Computed values

compound & case & functional & remark & result \\
\hline
SiO2 on Si3N4 & N atom (bonded to 3 Si at 1.77 to 1.81 Å; 4.6 Å from the defect's centre; 5.2 Å into the amorphous Si3N4 from the other interface) at an N vacancy (charge 0; spin moment 1 μB; 6.2 Å into the amorphous Si3N4 from the interface) in a stack & PBEsol ΔSCF on HSE06 geometries & atoms' shifts narrowly missed their lab check; one small model of the interface & initial-state contribution to the N 1s core-level shift relative to the mean line position inside defect-free amorphous Si3N4 0.70 eV; total minus initial-state N 1s BE shift, both measured from the mean line inside the amorphous Si3N4 with the defect absent -0.24 eV \\
bare cubic TaN(100), distorted & N atom (bonded to 2 C and Ta; one of 3 alike) of intact adsorbed Ta(NMe2)5, coverage 0.65 per nm² & r²SCAN ΔSCF on r²SCAN+rVV10 geometries & its lab check passed, but had no case like this; the thin slab distorts; the surface is metastable, as it has a lower form; partly dissociated, with a bond stretched by over 18%; the slab is probably too thin, so it may be 0.4 eV off & initial-state contribution to the N 1s core-level shift relative to the substrate peak -1.04 eV \\
H_fcc/Ru(0001) at θ_H = 1 & N atom (bonded to 3 C and Al) of intact adsorbed AlH3(NMe3), areal coverage of 0.99 per square nanometer & r²SCAN ΔSCF on r²SCAN+rVV10 geometries & not checked against measurements & initial-state part of the N 1s shift (relative to N bonded to 3 C and Al in gaseous AlH3(NMe3), after adding the adsorbate-free surface's work function) 1.23 eV \\
TiN(111), with a full layer of NH in the places of the next N & N atom (in F2HN, which has no bond to the surface; bonded to H and 2 F; donating an H bond to N) of reacted NF3 (split into F2HN (with H from the slab, with no bond to the surface) and F (on Ti)), coverage 1.08 per nm² & r²SCAN ΔSCF on r²SCAN+rVV10 geometries & its lab check passed, but had no case like this; an idealized termination; other products may be lower & initial-state contribution to the N 1s core-level shift relative to the substrate peak 4.23 eV \\
bare (110) face of In0.5Ga0.5As & N atom (in F2N; bonded to 2 F, and to As of the surface) of reacted NF3 (split into F2N (on As) and F (on Ga and In)), areal coverage of 0.69 per square nanometer & r²SCAN ΔSCF on r²SCAN+rVV10 geometries & not checked against measurements; the alloy is an ordered stand-in; other products may be lower & N 1s XPS shift due to initial-state effects, relative to N with 3 bonded F neighbors in NF3 vapor -3.75 eV \\
bare AlN(10-10) & surface N atom (bonded to 3 Al, and to Cl of the adsorbate; level with the adsorbate-free surface's top heavy atom) beside reacted Cl2 (split into Cl (on Al) and Cl (on N)), coverage 1.08 per nm² & r²SCAN ΔSCF on r²SCAN+rVV10 geometries & its lab check passed, but had no case like this; other products may be lower & initial-state contribution to the N 1s core-level shift relative to the substrate peak 2.12 eV \\